Computed values

Zn_i migration in wurtzite AlN (neutral charge state) was studied in CCSD(T) embedded in RPA+ (remark: this method missed its lab check), where its energy barrier for diffusion within the (0 0 1) plane equals 0.44 eV.